Simulation summary

We ran r²SCAN on HSE06 geometries on the magnesium–boron complex (MgB–BN) in h-boron nitride (at the measured lattice, charge 0, spin 1/2, about C1 symmetry, nucleus: B with 2 N at 1.42 to 1.47 Å and 1 B at 1.61 Å, 1.61 Å from the atom with the most spin, mean of 2 alike) and found that its quadrupole coupling eQVzz/h of ¹¹B is 4.02 MHz and its net spin on the atom (in its Voronoi cell) is 0.055 electrons.